At the r²SCAN+U level, Nb2Mo3O14 (Cm) shows a density of 4.33 g cm⁻³ and an energy relative to the most stable decomposition products of 31 meV per atom.

According to r²SCAN+rVV10, perovskite CaFeO3 (Pnma) has an average volume per atom of 10.4 Å³/atom.

According to r²SCAN+U, Cs2Co2O5 (R32) has a density of 3.84 g cm⁻³ and an energy relative to the most stable decomposition products of 82 meV per atom.

According to r²SCAN, BaCu3S3 (Pm-3n) has an average volume per atom of 19.3 Å³/atom.